r2SCAN meta-GGA run on Ta2MoRh in #123 finished: closest Ta–Mo contact distance = 2.75 Å, closest Ta–Rh contact distance = 2.78 Å
r2SCAN meta-GGA run on K4CePa3O12 in #229 finished: volume = 16.6 A^3/atom
r2SCAN shifted to the HSE06 gap run on type-V clathrate Si in P63/mmc finished: computed onset–gap separation (E_onset − E_gap) = 0.47 eV, direct absorption edge (α = 10 μm⁻¹) = 3.06 eV, direct absorption coefficient at 589 nm = 0.085 per μm, ideal solar cell efficiency for a 0.5 μm thick absorber with direct absorption only = 12.5 %
r2SCAN meta-GGA run on Co14IrPt in #123 finished: nearest-neighbour spacing d(Co–Co) = 2.47 Å, closest Co–Ir contact distance = 2.54 Å, closest Co–Pt contact distance = 2.54 Å
r2SCAN meta-GGA run on Ag4Au3Sn2 in #12 finished: volume-normalized absorption cross section of a small nanosphere in water (400–700 nm) = 17 μm²/μm³, volume-normalized absorption cross section of a small nanosphere in water (700–1350 nm) = 2.5 μm²/μm³
r2SCAN+SOC run on FePt2Cu in Pmmm finished: magnetocrystalline anisotropy K = 2.45 MJ/m³, anisotropy energy E_ani = 0.84 meV per magnetic atom, anisotropy field = 7.2 T, dimensionless magnetic hardness (κ) = 2.04, theoretical (BH)_max = 147 kJ/m³, spin-only magnetisation = 0.86 T
r2SCAN+rVV10 run on Cs2AgRuCl6 in #225 finished: E_hull = 3 meV/atom, cohesive energy of the solid = 3.40 eV per atom, density = 4.38 g/cm^3
r2SCAN meta-GGA run on ZrCo4Au in #216 finished: ε′(633 nm) = -1.9, imaginary relative permittivity (2nk) at 633 nm = 22
HSE06 hybrid DFT run on SrAgSbSe3 in #11 finished: computed smallest valence-to-conduction band separation at the same k-point = 1.41 eV, computed fundamental gap including spin–orbit effects = 1.21 eV, computed minimum vertical band gap in the presence of SOC = 1.31 eV
r2SCAN meta-GGA run on LiOsO3 in R-3c finished: splitting between the top valence band and the next same-spin band = 0.19 eV
r2SCAN meta-GGA run on GaTi4Se8 in #216 finished: Vzz at the Ga nucleus = -0.04 ×10²¹ V/m², Vzz at the Ti nucleus = 1.79 ×10²¹ V/m², titanium electric field gradient (EFG) asymmetry parameter = 0.04, absolute value of eQV_zz/h at the titanium nucleus = 10.7 MHz, highest-frequency Ti NQR line = 2.29 MHz
r2SCAN+rVV10 shifted to the HSE06 gap run on Li4InBr5 in #156 finished: refractive index at 589 nm (E ⊥ c) = 1.93, index of refraction for c-polarized light (589 nm) = 1.91
r2SCAN+U run on orthorhombic perovskite SrUO3 finished: E_hull = 23 meV/atom, density = 7.69 g/cm^3; vs experiment: density 7.78 g/cm³ (perovskite, from unit-cell volume)
r2SCAN meta-GGA run on Ag3Au4Sn2 in #2 finished: ε″ (interband, 3 eV) = 9.7, ε″ (interband, 5 eV) = 4.5
HSE06 hybrid DFT run on Rb2Cr2O7 in P-1 finished: computed smallest valence-to-conduction band separation at the same k-point = 4.23 eV, computed fundamental gap including spin–orbit effects = 4.20 eV
r2SCAN+rVV10 run on C14H6Br4F4I2N6 in #2 finished: carbon 2p occupation number per atom = 2.3, occupied C 2p band center relative to the valence band maximum = -6.02 eV, hydrogen 1s occupation number per atom = 0.5, occupied H 1s band center relative to the valence band maximum = -7.49 eV, nitrogen 2p occupation number per atom = 3.7, occupied N 2p band center relative to the valence band maximum = -5.11 eV